| Compound | Symmetry | Case | Theory | Remark | Result | observed |
|---|---|---|---|---|---|---|
| chalcopyrite LiInS2 | I-42d | no spin | r2SCAN+rVV10 | - | bulk modulus 42 GPa | - |
| cubic perovskite BaMoO$_3$ | - | double counting: following, bands: r2scan, kelvin: 600 | r2SCAN+DMFT at 600 K | - | magnetic ions' share of the states at the poorer edge of the gap by DMFT, taken as 0 if there is no gap or a wide band sets it 0.00 % | - |
| Co3 Ga3 Ge1 | #166 | - | r²SCAN | - | energy of formation -0.1 eV per atom | - |
| C1 Cl2 N2 Sr2 | #12 | - | r2SCAN+rVV10 | - | bulk modulus 49 GPa | - |
| O9 Sc1 V3 | #15 | - | r2SCAN+U | - | volume 16 Å³ per atom | - |
| H5 Na2 Ni1 | #129 | - | r²SCAN | - | bulk modulus 24 GPa | - |
| AlPSe4 | I222 | - | HSE06 | - | net moment 0.0 μB per atom | - |
| rubidium hydroxide (RbOH) | #11 | - | diffusion Monte Carlo on cohesion (with LDA's fixed nodes) | - | cohesive energy by diffusion Monte Carlo 3.39 eV per atom | - |
| Ba1 Cu1 Fe1 O5 Y1 | #99 | - | r²SCAN | - | largest atomic moment 3.56 μB; magnetisation 0.00 T; lead of parallel spins over the best other order -153 meV per magnetic atom | - |
| Y2CoC | Immm | - | r²SCAN | - | largest atomic moment 1.11 μB; magnetisation 0.00 T; size of the spin polarisation at Fermi level 0.00 %; lead of parallel spins over the best other order -42 meV per magnetic atom | - |
| orthorhombic beryllium silicon nitride | - | neutral N monovacancy (VN) | r²SCAN | - | energy of a vacancy of the most electronegative element 6.34 eV; change of the net moment by a vacancy 1 μB | - |
| Co4 Fe5 | #139 | - | r²SCAN | - | energy of formation -0.2 eV per atom | - |
| barium tetrahydroaluminate (BaAl$_2$H$_8$) | #166 | - | r²SCAN | the crystal is unstable | energy to give off H2 -0.10 eV per molecule | - |
| bismuth-V | - | - | r²SCAN | - | shear modulus 16 GPa; Young's modulus 44 GPa | Bi (R-3m): shear modulus 12 GPa; Bi (rhombohedral, R-3m): Young's modulus 32 GPa |
| Cu1 Ni3 O6 | #65 | - | r2SCAN+DMFT at 600 K | - | magnetic ions' share of the states at the poorer edge of the gap by DMFT, taken as 0 if there is no gap or a wide band sets it 0.00 % | - |
| Pd5 Ti3 | #123 | - | r²SCAN | - | volume 15 Å³ per atom | - |